When delafossite ScCuO2 (R-3m) (+1.5% biaxial strain in the (0001) plane) is calculated with AM05 (remark: doubtful), the hole mass (harmonic mean over directions) is 0.979 m_e.

When monoclinic C14F8S2 (No. 14) is calculated with rVV10 (remark: doubtful), the hole mass (harmonic mean over directions) is 8.674 m_e.

We ran HLE16 on monoclinic Cs3Tl2GaO6 (No. 12) (+1.5% biaxial strain in the (010) plane) (remark: doubtful) and found that its hole mass (harmonic mean over directions) is 2.838 m_e.

We ran DFT-PBEsol on trigonal ordered SnPbS0.5Se1.5 (No. 156) (at 3 GPa) and found that its hole mass (harmonic mean over directions) is 0.136 m_e.

When orthorhombic Na2SeO4 (No. 63) (+1.5% uniaxial strain along [010], other dimensions held) is calculated with DFT (r2SCAN), the hole mass (harmonic mean over directions) is 3.245 m_e, the energy relative to the unstrained cell is 0.920 meV/atom and the uniaxial stress, positive in tension is 1.192 GPa.

When triclinic C10H24Cu2N4O8 (No. 2) (at 8 GPa) is calculated with MVS (remark: not the ground state; doubtful: the gap is so narrow that the bands may be inverted), the hole mass (harmonic mean over directions) is 2.426 m_e.

When orthorhombic SnSi5Ge6 (No. 21) is calculated with DFT (LDA), the hole mass (harmonic mean over directions) is 0.129 m_e.

We ran DFT-PBEsol on rhombohedral PbBi2ZrO6 (No. 146) and found that its hole mass (harmonic mean over directions) is 0.956 m_e.

We ran hybrid DFT (HSE06) on rhombohedral BaSrScBiO6 (No. 146) (remark: doubtful) and found that its hole mass (harmonic mean over directions) is 2.293 m_e.

When trigonal Ac2O3 (No. 164) is calculated with DFT-PBEsol (remark: doubtful), the hole mass (harmonic mean over directions) is 1.328 m_e.

When Mg3ZnPb2S4Se2 (P1) is calculated with DFT-PBEsol, the hole mass (harmonic mean over directions) is 1.068 m_e.

When orthorhombic SrBF5 (No. 31) is calculated with DFT-PBEsol (remark: doubtful), the hole mass (harmonic mean over directions) is 8.423 m_e.

When cubic K2TiPoO6 (No. 225) is calculated with SCAN (remark: doubtful: the gap is so narrow that the bands may be inverted), the hole mass (harmonic mean over directions) is 1.297 m_e.

When Hf2ZrSiO8 (P-42m) is calculated with DFT-PBEsol (remark: doubtful), the hole mass (harmonic mean over directions) is 2.734 m_e.

When orthorhombic In2O3 (No. 36) (+3% biaxial strain in the (001) plane, other dimensions held) is calculated with DFT (r2SCAN) (remark: doubtful), the hole mass (harmonic mean over directions) is 2.959 m_e.

When orthorhombic BaPbHf2O6 (No. 25) (+2.25% shear strain between [001] and [010]) is calculated with vdW-DF-cx (remark: doubtful), the hole mass (harmonic mean over directions) is 1.551 m_e.

We ran DFT (r2SCAN) on Sc3GaAl2N6 (Cm) and found that its hole mass (harmonic mean over directions) is 0.628 m_e.

When orthorhombic PbCdSe2 (No. 26) is calculated with DFT-PBEsol, the hole mass (harmonic mean over directions) is 0.553 m_e and the median energy of the optical transitions is 3.800 eV.

We ran DFT-PBEsol on triclinic CaAg2TiSSe3 (No. 1) and found that its hole mass (harmonic mean over directions) is 0.418 m_e.

When tetragonal LaScOS2 (No. 129) (on the lattice of LaScOSe2) is calculated with DFT-PBEsol, the hole mass (harmonic mean over directions) is 0.848 m_e and the median energy of the optical transitions is 4.799 eV.

When AsOF (P21) (-1% biaxial strain in the (010) plane) is calculated with AK13, the hole mass (harmonic mean over directions) is 2.025 m_e.

We ran WC on trigonal Cd3Zn3Se5Te (No. 156) (+1.6% biaxial strain in the (0001) plane, other dimensions held) and found that its hole mass (harmonic mean over directions) is 0.231 m_e.

When tetragonal Rb2CaMgSb2 (No. 115) (+0.5% uniaxial strain along [001]) is calculated with DFT-PBEsol (remark: doubtful), the hole mass (harmonic mean over directions) is 0.811 m_e.

When tetragonal PbBi2Ta2O9 (No. 139) is calculated with MN15-L, the hole mass (harmonic mean over directions) is 0.771 m_e and the median energy of the optical transitions is 6.953 eV.

We ran DFT-PBEsol on triclinic ordered Ga0.5Al0.5P0.25Sb0.75 (No. 1) (P1 order with 42% unlike pairs) and found that its hole mass (harmonic mean over directions) is 0.137 m_e and its energy relative to the C2 order is 9.563 meV/atom.

We ran DFT (r2SCAN) on delafossite AgGaO2 (No. 166) (+0.75% biaxial strain in the (0001) plane) (remark: doubtful) and found that its hole mass (harmonic mean over directions) is 0.730 m_e.

When In6Al3GaP10 (Pm) is calculated with DFT-PBEsol, the hole mass (harmonic mean over directions) is 0.213 m_e.

When triclinic ScPS4 (No. 2) (-1.5% biaxial strain in the (001) plane) is calculated with r²SCAN+D3(BJ), the hole mass (harmonic mean over directions) is 1.216 m_e, the energy relative to the unstrained cell is 2.865 meV/atom and the mean in-plane stress, positive in tension is -1.354 GPa.

When hexagonal ScBr3 (No. 176) is calculated with DFT (LDA), the hole mass (harmonic mean over directions) is 0.619 m_e.

We ran r²SCAN+rVV10 on Ca2MnI6 (P-31m) (remark: doubtful) and found that its hole mass (harmonic mean over directions) is 1.093 m_e.

We ran BLYP on monoclinic Sr2Pb2Mg2P2BiSb (No. 8) and found that its hole mass (harmonic mean over directions) is 0.133 m_e.

When monoclinic ordered K2PtTe1.5Se0.5 (No. 8) is calculated with GLLB-SC (remark: doubtful), the hole mass (harmonic mean over directions) is 0.576 m_e.